Calculated properties

* C$_{17}$H$_{22}$B$_{10}$ (No. 2), at p = 4 GPa: r²SCAN+D4 (remark: doubtful: the cell isn't fully relaxed) calculated electronic band gap 1.8 eV
* RbLiAg$_{2}$Se$_{2}$ (No. 12): PET-OMat-S (machine-learned potential) B$_{0}$ 10 GPa